[r2SCAN meta-GGA] Zr5Sb3P (space group P63/mcm), r2SCAN structure: ballistic conductance per area (across the (0001) plane) = 0.467 ×10¹⁵ S/m², ballistic conductance per area (across the (10-10) plane) = 0.338 ×10¹⁵ S/m², ballistic conductance per area (across the (11-20) plane) = 0.340 ×10¹⁵ S/m², ballistic conductance per area (across the (10-11) plane) = 0.424 ×10¹⁵ S/m²
[transition-state theory on optB88-vdW//r²SCAN+rVV10] bare Mo(110) slab, reaction Ru(EtCp)2 → C14H17Ru* + H* (by C-H scission; Ru(EtCp)2 = bis(ethylcyclopentadienyl)ruthenium) at a full inhibitor layer of butylphosphonic acid (bound by BuPO3H2 → PC4H10O3* + ½ H2; 5.9 per nm²), less one molecule per cell,, supercell area 1.54 nm², p_gas = 10 Pa (remark: not checked against measurements; a structure isn't fully relaxed; from a constrained structure, not a true saddle; the final products' energy is unknown; the reference layer relaxed to a lower form; with estimated vibrations): log10 of the net rate per site in s⁻¹, ignoring competing reactions (150 °C) = -42.4, log10 of the net rate per site in s⁻¹, ignoring competing reactions (250 °C) = -34.6, log10 of the net rate per site in s⁻¹, ignoring competing reactions (350 °C) = -29.3
[optB88-vdW//r²SCAN+rVV10] amorphous Si3N4 with 4.3 NH2 and 4.3 NH per nm², reaction Ru(tmm)(CO)3 → Ru(tmm)(CO)2* + CO (Ru(tmm)(CO)3 = tricarbonyl(trimethylenemethane)ruthenium) at a full inhibitor layer of acetic acid (bound by AcOH + NH2* → C2H3O2* + NH3; 4.3 per nm²), less one molecule per cell,, 1.16 nm² cell (remark: not checked against measurements; its edge-sharing tetrahedra may be unusually reactive; one patch of a glass that a learned potential made; the slab has a lower form): transition-state energy (relative to the separated reactants) = 0.77 eV, activation barrier (from the adsorbed state) = 1.60 eV, shift of the transition-state energy by the inhibitor (inhibited less uninhibited surface, each at its best site) = 0.06 eV, reaction energy (from the separated reactants to the adsorbed products) = 0.36 eV, reaction energy (from the separated reactants to the separated products) = 0.58 eV
[r²SCAN-D4/SMD//B3LYP-D4] the aqueous reaction H3PO4 + Si(OH)(OSiH3)2(NHSiH3) → SiH3(NH2) + Si(OH)(OSiH3)2(OP(O)(OH)2), undissociated molecules at 1 mol/L in pure water, no explicit solvent (remark: checked against only a few measurements): Gibbs energy of reaction at 25 °C = -32.3 kJ/mol
[LAK on r²SCAN geometries] amorphous In-Ga-Zn oxide (In:Ga:Zn = 2:1:3), O atom (bonded to 1 Ga and 2 Zn; 2.32 Å from the defect) at interstitial H (charge -1; as H on metal; nearest metals In at 1.7 Å, Ga at 2.6 Å, Zn at 2.7 Å, Ga at 2.8 Å and Zn at 3.1 Å) (remark: such values missed their lab check; a learned potential made the glass; usually not the lowest form at this charge; includes a lasting rearrangement of the glass): quadrupole coupling C_Q of ¹⁷O = 5.24 MHz
[PBE0-D3(BJ)//ωB97X-D3(BJ)] electron-impact dissociative attachment of PF2 gas forming PF and F⁻ (remark: not checked against measurements): thermochemical threshold energy at 0 K = 1.81 eV
[LDA on PBEsol geometries] moly disilicide (MoSi2) (space group I4/mmm), vacancies created by randomly removing Si atoms, defect-to-lattice-site ratio 3.2:100, corresponding to 5% of the silicon positions: density of states at the Fermi level = 0.45 states/(eV atom)
[r²SCAN+rVV10] bare RuAl(110) surface, C atom (in CO; bonded to O, and to 2 Ru of the surface) of reacted tricarbonyl(2,3-dimethylbutadiene)ruthenium (split into C8H10O2Ru (on Al and Ru) and CO (on Ru)), 1.00 nm⁻² coverage (remark: other products may be lower): bond length C-O = 1.19 Å, shortest bond length C-Ru (to the surface) = 1.98 Å, longest bond length C-Ru (to the surface) = 2.06 Å, height above the adsorbate-free surface's top heavy atom = 1.5 Å
[RPBE] a single Ag adatom on bare NiSi(010), in the setting Pnma, whose b is the shortest axis (remark: the same calculation in r2SCAN+rVV10 missed its lab check on barriers; the thin slab distorts; the surface is metastable, as it has a lower form): hopping diffusion barrier in the easiest direction = 0.135 eV, hopping diffusion barrier in the second easiest direction = 0.597 eV
[LDA on r²SCAN+rVV10 geometries] unsupported (100) thin film of polar orthorhombic HfO2 (space group Pmn21) with a thickness of 5 metal-atom layers, clean slab, indexed to a 3.4 × 5.1 × 3.8 Å bulk cell (remark: not checked against measurements): surface energy (mean of both faces) = 2.14 J/m2, energy relative to the bulk monoclinic (P21/c) phase = 1137.9 meV per cation, energy of the crystal that it was cut from relative to the bulk monoclinic (P21/c) phase = 101.0 meV per cation, magnitude of the difference between its faces' vacuum levels = 0.00 eV
[r²SCAN+rVV10//rev-vdW-DF2] CC(O)CHC(C)O adsorbed on Rh(211) (remark: the same calculation in rev-vdW-DF2 missed its lab check; the slab's lower magnetic state isn't used): formation energy (against CH4(g), H2O(g) and H2(g)) = 6.28 eV
[transition-state theory on r²SCAN+rVV10] a-HfSiO4, reaction Hf-O + NH3 → Hf-NH2 + H-O of one molecule with one Hf-O bond, for one representative 2.16 Å Hf–O bond, attacked Hf coordinated by 7 O, leaving O by 3 Hf, at 90° and 147° to the breaking bond (remark: not checked against measurements; a learned potential made the glass; other bonds change too; may be several orders of magnitude too high; the search is unsure in glasses with a metal; the attacked bond doesn't fully break; no tunnelling or back reaction): log10 of the rate per bond in s⁻¹ (in equilibrium with the gas at 1 bar, 25 °C) = -21.5
[transition-state theory on r²SCAN+rVV10] a-MgSiO3, reaction Si-O + H2O → Si-OH + H-O of one molecule with one Si-O bond, at one 1.55 Å bond between the attacked Si (bonded to 4 O) and the leaving O (bonded to 1 Si and 1 Mg, bond angle 151°), selected for its low transition state (remark: not checked against measurements; a learned potential made the glass; other bonds change too; includes the molecule's move from another atom, where it may react more easily; rough, as the saddle's unstable mode wasn't resolved; the attacked bond doesn't fully break; no tunnelling or back reaction): log10 of the prefactor in s⁻¹ (including the zero-point term, 25 °C) = 13.5, log10 of the prefactor in s⁻¹ (including the zero-point term, 400 °C) = 13.4, log10 of the prefactor in s⁻¹ (including the zero-point term, 900 °C) = 13.4
[r²SCAN+rVV10] amorphous SiO2 with 4.1 OH per 100 Å² of surface, RuO4 adsorbed on a full inhibitor layer of acetic acid (bound by AcOH + OH* → C2H3O2* + H2O; 3.4 per nm²), surface cell area 1.45 nm² (remark: one patch of a glass that a learned potential made; the slab has a lower form): shortest distance from the molecule's Ru to an inhibitor's O = 3.20 Å, height of the precursor's Ru above the undisturbed layer's top heavy atom = -1.0 Å, net Bader charge of the adsorbed molecule = -0.02 e
[RPBE] single Ir adatom on fcc Co(111): distance to the nearest Co atom (at the easiest hop's saddle) = 2.32 Å, height above the clean surface's outermost atom (at the easiest hop's saddle) = 1.82 Å, Bader charge (at the easiest hop's saddle) = -0.46 e, magnitude of its Hirshfeld spin moment (at the easiest hop's saddle) = 1.47 μB
[PBE0-D3(BJ)//ωB97X-D3(BJ)] gas-phase dissociation Al(MeCp) → Al + MeCp (remark: not checked against measurements): bond dissociation energy at 0 K = 3.87 eV
[HSE06 hybrid DFT] a-In-Ga-Zn-O (In:Ga:Zn = 1:4:1) containing an H_i defect, mean over 8 sites with 1 Ga and 1 Zn nearby (remark: a learned potential made the glass; not checked against measurements; in r2SCAN it would probably ionise first at some sites): lowest single-hop barrier (charge -1, H moves among the metals) = 1.03 eV
[B2GP-PLYP-D3(BJ)//ωB97X-D3(BJ)] gaseous NbOCl, name: chlorooxoniobium (remark: not checked against measurements): vertical ionization energy = 7.87 eV, adiabatic ionization energy = 7.78 eV, vertical electron affinity = 1.36 eV, adiabatic electron affinity = 1.59 eV, anion vertical detachment energy = 1.74 eV
[TASK] V_O near the a-SiO2/a-InGaZnO4 interface, model 2, a-SiO2 side, 1.8 Å from interface 2, local coordination 1 In + 1 Si (remark: one site in one model; shallow levels aren't counted): stable charge with the Fermi level at the VBM of amorphous InGaZnO4 = 2 e, stable charge with the Fermi level at the CBM of amorphous InGaZnO4 = 0.00 e
[r²SCAN+rVV10] single Te atom adsorbed on a suspended 2H-MoTe2 monolayer (remark: such values missed their lab check): transition level above valence band (0/-1) = 1.38 eV, transition level below conduction band (0/-1) = -0.20 eV, transition level relative to the vacuum level (0/-1) = -3.70 eV
[ωB97M-V/SMD//B3LYP-D4] the aqueous cleavage of the Si-Si bond of Si(SiH3)2(OH)-SiH3 (a cluster model of silicon) by F⁻, 1 further explicit water, etchant at 1 mol/L, associative path (remark: this method missed its lab check; the change with temperature is unreliable; B3LYP-D4 and ωB97M-V disagree, so the saddle may be misplaced; with so few waters the separated reactants lie too high, so the etchant seems too reactive): Gibbs energy barrier at 80 °C (largest rise from the reactants or any minimum reached first) = 31.1 kJ/mol, log10 of the Eyring rate per bond in s⁻¹ (80 °C, 1 mol/L of etchant) = 8.3
[r2SCAN meta-GGA] molybdenum monophosphide (MoP) (space group P-6m2), freestanding 1.13-nm-thick (11-20)-oriented thin film, 7 ML, T = 300 K, I ∥ [0001], atomic-sphere projection (remark: magnetic here, unlike the bulk, perhaps spuriously; functionals differ widely on its moments): share of the ballistic conductance (layer 1 from the top, Mo/P) = 17.3 %, share of the ballistic conductance (layer 2 from the top, Mo/P) = 12.6 %, share of the ballistic conductance (layer 3 from the top, Mo/P) = 13.1 %, share of the ballistic conductance (layer 4 from the top, Mo/P) = 13.9 %
[RPBE + defect scattering theory] Ru2Al3 (space group I4/mmm), Cl on the Al site, Al 2a site (remark: not checked against measurements): residual resistivity in the dilute limit (averaged over directions) = 34.9 μΩ cm per at.%
[transition-state theory on rev-vdW-DF2//r²SCAN+rVV10 (no better than guessing on published processes)] amorphous WO3 with 4.1 OH per nm² (a model of tungsten's native oxide) versus amorphous Si3N4 with 4.3 NH2 and 4.3 NH per nm², initial uptake of tris(acetylacetonato)ruthenium with no inhibitor, precursor at 10 Pa (remark: this method missed its lab check on sticking probabilities; first steps on ideal surfaces, not a film's selectivity; one patch of a glass that a learned potential made; the slab has a lower form; this approach missed its lab check on selectivity; uptake on oxidised W may be too high): log10 of the uptake rate on oxidised W over that on Si3N4 (150 °C) = 12.2, log10 of the uptake rate on oxidised W over that on Si3N4 (250 °C) = 9.9, log10 of the uptake rate on oxidised W over that on Si3N4 (350 °C) = 8.3
[r²SCAN+rVV10] monoclinic (P21/c) Hf0.5Zr0.5O2 with Al on 6.25% of the cation sites, Si on 3.12% of the cation sites and compensating vacancies on 1.56% of the O sites, stress-free, one quasi-random Zr15Hf14Al2SiO63 cell: mean Bader charge of Al = 2.59 e, mean Bader charge of Hf = 2.72 e, mean Bader charge of Zr = 2.68 e, mean Bader charge of Si = 3.29 e, mean Bader charge of O = -1.38 e
[ωB97X-D3(BJ)] gaseous TiCl(NH2)3, name: triamidochlorotitanium: Ti-Cl distance = 2.238 Å, Ti-N distance (center to ligand) = 1.871 Å, Cl-Ti-N angle = 112 degrees, N-Ti-N angle = 107 degrees
[PBE0-D3(BJ)//ωB97X-D3(BJ)] F⁻ formation from gaseous FeF(CO)3 by electron-induced ion-pair dissociation, leaving Fe(CO)3⁺ (remark: not checked against measurements; a ground state's spin is unsure): thermochemical threshold energy at 0 K = 8.17 eV
[HSE06-D3//r²SCAN+rVV10] Zr(NMe2)4 adsorbed on bare bixbyite Y2O3(111), molecular adsorption, coverage 0.52 nm⁻² (remark: not checked against measurements): adsorption energy (negative if bound) = -3.62 eV
[HSE06 (partly with r²SCAN force constants) + T-matrix and Boltzmann transport] zinc-blende boron monophosphide (space group F-43m), aluminum interstitial (Al_i), defect charge +3, concentration 1e20 cm⁻³, carrier-phonon scattering not included (remark: the same calculation in r2SCAN missed its lab check on dopants that give free carriers; from a small supercell, whose images affect the defect strongly): lattice thermal conductivity at 300 K (free paths limited by boundaries to 20 nm) = 26.5 W/(m K), lattice thermal conductivity at 300 K (free paths limited by boundaries to 100 nm) = 61.2 W/(m K), lattice thermal conductivity at 300 K (free paths limited by boundaries to 1000 nm) = 132 W/(m K)
[r2SCAN meta-GGA] amorphous In-Zn oxide (In:Zn = 1:2), Zn atom (bonded to 5 O; 2.85 Å from the defect) at an O vacancy holding one H (charge -1; as H on metal; the missing O was bonded to 4 In; nearest metals In at 1.9 Å, In at 2.2 Å, In at 2.3 Å, In at 2.7 Å and Zn at 2.9 Å) (remark: such values missed their lab check; a learned potential made the glass; it may ionize in a larger cell; metals trap two of the electrons, and in HSE06 such forms are almost never as stable as charge +1): quadrupole coupling C_Q of ⁶⁷Zn = 13.5 MHz, field-gradient asymmetry η = 0.24
[B2GP-PLYP-D3(BJ)//ωB97X-D3(BJ)] gas-phase dissociative electron attachment e⁻ + Zn(OH)(acac) → Zn(OH) + acac⁻, acac: acetylacetonato (remark: not checked against measurements): thermochemical threshold energy at 0 K = 1.40 eV
[RPBE//rev-vdW-DF2] surface reaction CH2NH_ads → CH2N_ads + H_ads on single-crystal W(110) (remark: not checked against measurements): reaction energy (each species adsorbed separately) = -0.65 eV